{"compound": "tetragonal Fr2TaOCl5", "space_group": "I4mm, No. 107", "system": "(100)-oriented surface, thickness t = 7.1 Å", "method": "r2SCAN+D3(BJ)-ATM", "theoretical band gap [eV]": 3.35}
{"compound": "cubic MgAg2Zn", "space_group": "Fm-3m, No. 225", "method": "r2SCAN+SOC", "theoretical band gap [eV]": 0.00}
{"compound": "cubic TaCoSi", "space_group": "F-43m, No. 216", "system": "point defect Hf_Ta, 1 of 8 replaced", "method": "PBEsol", "substitution energy [eV]": 0.21}
{"compound": "Ag2C2N2TeS", "space_group": "Pmn21", "method": "PBEsol", "hole mass (harmonic mean over directions) [m_e]": 0.507, "energy of mixing from AgCNS and AgCNTe in the Pnnm structure [meV/atom]": 15.66}
{"compound": "monoclinic Ba5As2", "space_group": "C2/c, No. 15", "method": "HSE06", "formation energy [eV/atom]": -0.84}
{"compound": "monoclinic Ag3Pt2Cu3", "space_group": "C2/m, No. 12", "method": "vdW-DF2", "remark": "doubtful: it includes the strain energy of another functional's geometry", "energy of mixing from Pt5Cu3 and Ag5Cu3 in the R-3m structure [meV/atom]": 7.065}
{"compound": "monoclinic ZrTiTa3Si4", "space_group": "P21, No. 4", "method": "HSE06", "density of states within about 0.4 eV of the Fermi level [states/eV per atom]": 0.298, "energy of mixing from Ti2Ta3Si4 and Zr2Ta3Si4 in the P21/c structure [meV/atom]": 5.352}
{"compound": "orthorhombic HfZrZn4", "space_group": "Immm, No. 71", "system": "(100)-oriented surface, thickness t = 4.3 Å", "method": "PBEsol", "work function [eV]": 4.33}
{"compound": "tetragonal LaYInGa", "space_group": "P4mm, No. 99", "method": "r²SCAN", "density of states within about 0.4 eV of the Fermi level [states/eV per atom]": 0.555}
{"compound": "orthorhombic BaMgAg", "space_group": "Pnma, No. 62", "system": "(001)-oriented surface, thickness t = 13.5 Å", "method": "rev-vdW-DF2", "density of states within about 0.2 eV of the Fermi level [states/eV per atom]": 0.693}
{"compound": "hexagonal Au5Cu", "space_group": "P-62m, No. 189", "system": "(10-10)-oriented surface, thickness t = 12.7 Å", "method": "r²SCAN", "surface energy [J/m2]": 1.07}
{"compound": "tetragonal TaZn3", "space_group": "P4/mmm, No. 123", "system": "point defect Ga_Zn (next to 4 Ta and 8 Zn), 1 of 24 replaced", "method": "BEEF-vdW", "remark": "doubtful: it includes the strain energy of another functional's geometry", "substitution energy [eV]": 0.25}
{"compound": "hexagonal LaCo4Al", "space_group": "P-6m2, No. 187", "system": "point defect Zr_La, 1 of 6 replaced", "method": "PBEsol", "density of states within about 0.4 eV of the Fermi level [states/eV per atom]": 1.174, "spin polarisation near the Fermi level [%]": -51.61, "net spin moment of the cell [μB]": 22.91, "largest spin moment on one atom [μB]": 1.364}
{"compound": "α-Ti3C2Si", "system": "point defect Pt_Ti (3-fold site), 1 of 24 replaced", "method": "r²SCAN", "substitution energy [eV]": 3.05}
{"compound": "monoclinic InPS2Se2", "space_group": "C2, No. 5", "method": "PBEsol", "transverse speed of sound in a polycrystal [km/s]": 1.698, "elastic Debye temperature [K]": 190.7}
{"compound": "monoclinic Li2ZnGeS4", "space_group": "Pc, No. 7", "system": "point defect Sn_Ge, 1 of 4 replaced", "method": "r²SCAN", "substitution energy [eV]": -0.04}
{"compound": "monoclinic BaAgI3", "space_group": "C2/m, No. 12", "system": "(001)-oriented surface, thickness t = 15.2 Å", "method": "HSE06", "ionization potential [eV]": 5.95}
{"compound": "triclinic Bi5Sb3O14", "space_group": "P-1, No. 2", "method": "r²SCAN", "remark": "doubtful", "hole mass (harmonic mean over directions) [m_e]": 2.144}
{"compound": "cubic V3Al", "space_group": "Pm-3n, No. 223", "method": "SCAN+rVV10", "density of states within about 0.4 eV of the Fermi level [states/eV per atom]": 1.181, "spin polarisation near the Fermi level [%]": -13.58, "largest spin moment on one atom [μB]": 0.514}
{"compound": "Ca2PtAs2", "space_group": "C2/m", "system": "(110) surface, 7.9 Å film", "method": "r2SCAN+SOC", "work function [eV]": 4.10}
{"compound": "tetragonal TaNb2Rh3", "space_group": "P4/mmm, No. 123", "system": "point defect W_Ta, 1 of 4 replaced", "method": "r²SCAN", "substitution energy [eV]": 0.72}
{"compound": "monoclinic titanium trisulphide", "space_group": "P21/m, No. 11", "system": "point defect Ir_S (site 2 of 3), 1 of 24 replaced", "lab value": "undoped TiS3 (P21/m): band gap = 1.3 eV", "method": "r2SCAN+D3(BJ)-ATM", "theoretical widest gap near the Fermi level [eV]": 0.268, "theoretical gap between filled and empty levels [eV]": 0.121}
{"compound": "tetragonal BaFeRhP2", "space_group": "I-4m2, No. 119", "system": "(100)-oriented surface, thickness t = 7.7 Å", "method": "SevenNet-0 (machine-learned potential)", "surface energy [J/m2]": 0.75}
{"compound": "rhombohedral GdNiPd3In", "space_group": "R3m, No. 160", "method": "SevenNet-0 (machine-learned potential)", "volume [Å³/atom]": 17.6}
{"compound": "CaNiIn2", "space_group": "Cmcm", "system": "(001) surface, 11.3 Å film", "method": "HSEsol", "theoretical band gap [eV]": 0.00}
{"compound": "triclinic Sr3PtSn3", "space_group": "P-1, No. 2", "method": "PBEsol", "density of states within about 0.4 eV of the Fermi level [states/eV per atom]": 0.449}
{"compound": "rhombohedral Pd18Tl2In25", "space_group": "R3m, No. 160", "system": "dopants far apart", "method": "r²SCAN", "lattice constant a [Å]": 13.73, "lattice constant c [Å]": 16.64, "shortest distance between the two Tl atoms [Å]": 5.563}
{"compound": "triclinic Au3Ag2In2", "space_group": "P-1, No. 2", "system": "(001)-oriented surface, thickness t = 19.8 Å", "method": "r²SCAN", "mean distance to the nearest neighbour [Å]": 2.857, "distance between the film's outermost nuclei [Å]": 18.49, "shortest distance between two atoms [Å]": 2.767}
{"compound": "orthorhombic CaPb2Te3", "space_group": "Immm, No. 71", "system": "(010)-oriented surface, thickness t = 6.4 Å", "method": "PBEsol", "surface energy [J/m2]": 0.22}
{"compound": "IrNiO4", "system": "(001) slab, film thickness ~10 Å, plane indexed on the ordered lattice, N replacing the outermost O atoms", "method": "LDA", "remark": "doubtful", "work function [eV]": 5.93}
{"compound": "tetragonal NdPdSb2", "space_group": "P4/nmm, No. 129", "system": "point defect Pt_Pd, 25% Pt-doped", "method": "PBEsol", "remark": "doubtful: the k-mesh, or the interpolation on it, may be too coarse", "net spin moment of the cell [μB]": 13.59}
{"compound": "monoclinic Ti4Co3IrGe4", "space_group": "Pm, No. 6", "method": "HSE06", "theoretical band gap [eV]": 0.00}